| Formula | Space group | System | Functional | Density of states within about 0.2 eV of the Fermi level [states/eV per atom] |
|---|---|---|---|---|
| Ti-Au-Al compound Ti$_{4}$AuAl$_{3}$ | P4/mmm | at the lattice parameters of Ti$_{4}$AuIn$_{3}$ | rev-vdW-DF2 | 1.069 |